At the PBEsol level, SiSe2O6 in P21/c (remark: doubtful) shows an electron band mass of 1.33 m_e.

According to r2SCAN-L, Mg$_{6}$LaHf in P4/mmm has a calculated electronic band gap of 0.00 eV.

At the r2SCAN level, KSeO4 in P-1 shows a lowest zone-center optical phonon frequency (negative if imaginary) of 59.82 cm⁻¹.

At the LDA level, RbZnP in P4/nmm (remark: doubtful: it includes the strain energy of another functional's geometry) shows an E$_{f}$ of -0.41 eV atom⁻¹.

At the r2SCAN level, Nb$_{5}$Mo$_{3}$ in P4/mmm (external pressure of 1.5 GPa) shows a lowest zone-center optical phonon frequency (negative if imaginary) of 51.32 cm⁻¹.

According to DD-r2SCANH, SrCaGe$_{2}$Se$_{4}$ in P2/m ((001) biaxial strain, ε = -2.4%) has a calculated minimum vertical band gap of 2.219 eV.

At the PBEsol level, NbAuLi in Cmme (at 12 GPa) shows a lowest zone-center optical phonon frequency (negative if imaginary) of 54.02 cm⁻¹.

According to r2SCAN, Hg$_{5}$AuCu$_{2}$ in I4/mmm has a volume per atom of 18.9 Å3/atom.

According to PET-OMAD-S (machine-learned potential), Al$_{4}$NAs$_{2}$P in I$\bar{4}$ has an E$_{f}$ of -0.61 eV atom⁻¹.

At the PET-OMAD-S (machine-learned potential) level, CdSnPAs in I212121 (+1% biaxial strain in the (100) plane) shows an energy difference ΔE with respect to the unstrained lattice of 1.185 meV/atom and an average of the two in-plane principal stresses (tension taken as positive) of 0.706 GPa.

At the PBEsol level, Fe$_{3}$Ni in P6$_{3}$/mmc (remark: not the ground state) shows a DOS within ~0.2 eV of E$_{F}$ of 1.735 states/eV per atom, a spin polarization around the Fermi energy of 60.08 % and a largest on-site spin moment of 0.977 μ_B.

According to TASK, Ga$_{2}$AlP$_{2}$Sb in Cm has a directionally averaged hole effective mass (harmonic mean) of 0.296 m_e.

At the r2SCAN level, MgH$_{4}$O$_{2}$Br$_{2}$ in C2/m shows a lowest zone-center optical phonon frequency (negative if imaginary) of 44.37 cm⁻¹, a ⟨ε$_{∞}$⟩ of 2.519 and an orientationally averaged refractive index in the long-wavelength limit of 1.587.

According to MS-B86bl, Cu3Au-type HfIr$_{3}$ (applied [001]–[110] shear of +1.5%) has a DOS within ~0.2 eV of E$_{F}$ of 0.661 states/eV per atom, an average v$_{F}$ of 5.119 10⁵ m/s, an energy difference ΔE with respect to the unstrained lattice of 2.461 meV/atom and a shearing stress of 3.494 GPa.

At the PET-MAD-S 1.6 (machine-learned potential) level, Cs$_{2}$AgRhCl$_{6}$ in Fm$\bar{3}$m shows a volume per atom of 26.5 Å3/atom.

At the PET-OMat-S (machine-learned potential) level, BaSrSi in F$\bar{4}$3m shows a Voigt–Reuss–Hill shear modulus of 12.25 GPa, a Hill-averaged Young's modulus of 31.31 GPa, an elastic stiffness constant C$_{11}$ of 53.99 GPa, an elastic stiffness constant C$_{12}$ of 8.17 GPa, an elastic stiffness constant C$_{44}$ of 7.84 GPa and a polycrystalline Poisson's ratio ν (Hill average) of 0.277.